| Compound | Symmetry | Case | Theory | Remark | Result |
|---|---|---|---|---|---|
| AlB2N2P | Imm2 | - | DFT-PBEsol | - | formation energy per atom -0.5 eV per atom |
| ScVAl2 | Pmmm | - | DFT-PBE | doubtful: it includes the strain energy of another functional's geometry | formation energy per atom -0.3 eV per atom |
| SnPbSSe | P3m1 | (11-20) surface, 8.1 Å film | DFT-PBEsol | - | surface energy 0.3 J m⁻² |
| Co2Pd intermetallic | I4/mmm | - | DFT-PBE | - | cell parameter a 2.655 Å; c-axis lattice parameter 10.68 Å; crystallographic density Dx 9.893 g/cm3; average nearest-neighbor distance 2.500 Å; minimum interatomic distance 2.422 Å |
| platinum fluoride PtF4 | Fdd2 | (100) surface, 11.6 Å thick | DFT-PBEsol | - | surface energy 1.0 J m⁻² |
| Cu2NI | C2 | - | RPBE | - | average volume per atom 22 A^3/atom |
| Zn3CS | R32 | - | DFT-PBE | - | cell parameter a 6.005 Å; c-axis lattice parameter 15.77 Å |
| B2NP(11-20) surface | R3m | 7.2 Å thick | PW91 | - | electron affinity (EA) 4.7 eV |
| tantalum vanadium hydride TaVH | Cm | (010) surface, 6.4 Å thick | DFT-PBEsol | - | calculated VBM–CBM gap 0.0 eV |
| NaCu4Sb2 | R-3m | - | PET-MAD-S 1.6 (machine-learned potential) | - | average volume per atom 19 A^3/atom |
| ordered In0.5Ga0.5Se | Pm | - | DFT (LDA) | doubtful: the gap is so narrow that the bands may be inverted | me* 0.06 m_0 |
| molybdomenite (PbSeO3) | - | - | PBE+rVV10L | - | me* 0.48 m_0 |
| zirconium tungsten carbide ZrWC2 | P-6m2 | - | PET-OMat-S (machine-learned potential) | without LO-TO splitting | ω_max(Γ) 725 cm^-1 |
| zinc-blende SiC(110) surface | - | 6.2 Å film with H-terminated surfaces | HSE06+D3(BJ) | - | electron affinity (EA) 2.4 eV |
| Si4C3Ge | P-43m | C-site P, 1 in every 12 substituted | PBE+rVV10L | - | density of states within about 0.4 eV of the Fermi energy 0.054 states/eV per atom |
| yttrium aluminum indium nitride YAlIn2N4 | R-3m | - | PET-OMAD-S+D3(BJ) (machine-learned potential) | doubtful: the cell and its end members may not have kept one structure | alloy formation enthalpy from the R-3m parent compounds YIn3N4 and YAl3N4 71.65 meV atom⁻¹ |